First-principles data

We ran HSE06 on the V(Si)-F(O) complex in hafnon (hafnium silicate) (remark: the host may rearrange around F_O–v_Si(0); F_O–v_Si can rearrange into a lower defect) and found that its (0/3-) CTL above the VBM is 2.79 eV and its (0/3-) CTL below the CBM is 4.45 eV.
We ran DD-RSH-CAM on H(i) in ZnMgS2 in P-4m2 and found that its (1+/1-) CTL above the VBM is 2.99 eV and its (1+/1-) CTL below the CBM is 1.72 eV.
We ran HSE06 on V(Cu) in SnMgCu2Te4 in I-42m and found that its (0/1-) CTL above the VBM is 0.06 eV and its (0/1-) CTL below the CBM is 0.88 eV.
We ran r2SCAN+rVV10 with HSE06 band edges on Ta(Th) in ThCl4 (thorium tetrachloride) in I41/amd and found that its (1+/0) CTL above the VBM is 2.66 eV, its (1+/0) CTL below the CBM is 2.66 eV, its (0/1-) CTL above the VBM is 3.63 eV and its (0/1-) CTL below the CBM is 1.68 eV.
We ran HSE06 on V(N) in antiperovskite BiMg3N (remark: further charges may be stable) and found that its (2+/1+) CTL above the VBM is 0.04 eV, its (2+/1+) CTL below the CBM is 1.23 eV, its (1+/0) CTL above the VBM is 1.26 eV and its (1+/0) CTL below the CBM is 0.00 eV.
When V(O) in CaSr3O4 in Cmmm (atomic position 4i: 0, 0.26, 0) is calculated with HSE06 (remark: further charges may be stable), the (2+/1+) CTL above the VBM is 2.31 eV, the (2+/1+) CTL below the CBM is 2.50 eV, the (1+/0) CTL above the VBM is 3.92 eV and the (1+/0) CTL below the CBM is 0.90 eV.
We ran HSE06 on the V(Si)-V(O) complex in alpha-quartz silica in P3221 (remark: v_O–v_Si(-2) may not be converged) and found that its (1-/2-) CTL above the VBM is 3.99 eV and its (1-/2-) CTL below the CBM is 3.80 eV.
We ran r2SCAN with HSE06 band edges on F on S's site in chalcopyrite AgGaS2 in I-42d and found that its (1+/1-) CTL above the VBM is 1.72 eV and its (1+/1-) CTL below the CBM is 0.53 eV.
We ran r2SCAN with HSE06 band edges on N(O) in PrNaO2 in I41/amd (remark: further charges may be stable; 4f levels left out) and found that its (3+/2+) CTL above the VBM is 0.63 eV, its (3+/2+) CTL below the CBM is 4.11 eV, its (2+/0) CTL above the VBM is 1.07 eV, its (2+/0) CTL below the CBM is 3.67 eV, its (0/1-) CTL above the VBM is 2.24 eV and its (0/1-) CTL below the CBM is 2.50 eV.
We ran DD-RSH-CAM on N(Ga) in AlGaN2 in Pmc21 and found that its (2+/1+) CTL above the VBM is 1.45 eV, its (2+/1+) CTL below the CBM is 3.57 eV, its (1+/0) CTL above the VBM is 2.59 eV and its (1+/0) CTL below the CBM is 2.43 eV.
When Bi(i) in Bi6HfO16P2 in C2 is calculated with r2SCAN with HSE06 band edges, the (3+/2+) CTL above the VBM is 2.57 eV, the (3+/2+) CTL below the CBM is 1.54 eV, the (2+/1+) CTL above the VBM is 2.83 eV, the (2+/1+) CTL below the CBM is 1.28 eV, the (1+/1-) CTL above the VBM is 3.06 eV and the (1+/1-) CTL below the CBM is 1.05 eV.
When Te vacancy in ScAlTeO6 in P-31c is calculated with r2SCAN with HSE06 band edges (remark: further charges may be stable), the (4+/3+) CTL above the VBM is 0.41 eV, the (4+/3+) CTL below the CBM is 4.89 eV, the (3+/2+) CTL above the VBM is 1.30 eV, the (3+/2+) CTL below the CBM is 3.99 eV, the (2+/1+) CTL above the VBM is 1.59 eV and the (2+/1+) CTL below the CBM is 3.71 eV.